Simulation summary

| Crystal | Space group | Case | Method | Remark | γ$_{surf}$ [J m⁻²] |
|---|---|---|---|---|---|
| (10$\bar{1}$8) trigonal Mg$_2$Ca$_7$Sb$_2$Te$_6$ surface | P$\bar{3}$m1 | - | r2SCAN+rVV10 | - | 0.7 |
| trigonal magnesium antimonate (MgSb$_2$O$_6$) | P$\bar{3}$1m | (0001)-oriented surface | r2SCAN meta-GGA | - | 0.8 |
| (010) orthorhombic intermetallic Ti$_3$CuAu$_2$ surface | Pmma | - | r2SCAN meta-GGA | - | 1.7 |
| (10$\bar{1}$2) hexagonal potassium bromide K$_2$Br surface | P6$_3$/mmc | - | r2SCAN meta-GGA | - | 0.2 |
| (10$\bar{1}$0) hexagonal ordered Ba$_{1.5}$Sr$_{0.5}$Ge surface | P$\bar{6}$2m | - | r2SCAN meta-GGA | - | 0.5 |
| (10$\bar{1}$0) hexagonal V$_2$SiC surface | P6$_3$/mmc | - | r2SCAN meta-GGA | - | 2.0 |
| (11$\bar{2}$2) trigonal Al$_2$TeO$_6$ surface | P$\bar{3}$1m | - | r2SCAN meta-GGA | - | 1.8 |
| SmScSeS2 | Pna21 | (110) surface | r2SCAN meta-GGA | - | 0.7 |
| Cu3Ga2Al2 | P4/mmm | (001) surface | r2SCAN meta-GGA | - | 0.9 |
| (11$\bar{2}$2) trigonal lithium silver scandium sulfide Li$_2$AgSc$_3$S$_6$ surface | P31m | - | r2SCAN meta-GGA | - | 0.5 |
| (110) inverse spinel nickel ferrite surface | P4$_1$22 | - | r2SCAN meta-GGA | may be polar | 1.6 |
| (001) orthorhombic Zr$_4$CAs surface | Cmc2$_1$ | - | r2SCAN meta-GGA | - | 1.5 |
| (112) orthorhombic VAsO$_4$ surface | Cmcm | - | r2SCAN meta-GGA | - | 0.4 |
| Mg3Pt3Au2B | P-62m | (21-30) surface | r2SCAN meta-GGA | - | 1.3 |
| (110) monoclinic calcium bismuth oxide CaBi$_2$O$_4$ surface | C2/c | - | r2SCAN meta-GGA | - | 0.3 |
| (131) orthorhombic silver titanium ruthenium oxide AgTiRuO$_6$ surface | Cmmm | - | r2SCAN meta-GGA | - | 0.5 |
| (210) cubic intermetallic Sr$_3$Ru$_4$Sn$_{13}$ surface | Pm$\bar{3}$n | - | r2SCAN meta-GGA | - | 0.8 |
| ($\bar{2}$21) triclinic palladium hafnium oxide PdHf$_{11}$O$_{24}$ surface | P1 | - | r2SCAN meta-GGA | - | 1.3 |
| (100) monoclinic RhBa$_{24}$N$_7$F$_{24}$ surface | Cm | - | r2SCAN meta-GGA | - | 0.3 |
| Li2Cu2HgZnSnSiS8 | P2 | (010) surface | r2SCAN meta-GGA | - | 0.5 |
| (100) cubic intermetallic Mo$_3$Zn surface | Pm$\bar{3}$n | - | r2SCAN meta-GGA | - | 2.8 |
| (30$\bar{3}$1) hexagonal intermetallic OsIr$_3$ surface | P6$_3$/mmc | - | r2SCAN meta-GGA | - | 2.9 |
| (110) monoclinic ordered TiGe$_{1.5}$Si$_{0.5}$ surface | C2 | - | r2SCAN meta-GGA | - | 1.4 |
| (110) orthorhombic VCu$_3$Se$_2$S$_2$ surface | Cmm2 | - | r2SCAN meta-GGA | may be polar | 0.7 |